First-principles data

Calculations on interstitial Ar in GaAl7N8 (space group Cm) (an ordered alloy) with r²SCAN (remark: the spin is unsure; a lower state may be missing) yield a no. of unpaired e⁻ (charge +4) of 2, a no. of unpaired e⁻ (charge +2) of 0.0, a no. of unpaired e⁻ (charge +1) of 1, a no. of unpaired e⁻ (charge 0) of 0.0, a μ_Ar in the PAW sphere at defect charge state q = +4 of 0.01 μ_B and a μ_Ar in the PAW sphere at defect charge state q = +1 of 0.11 μ_B.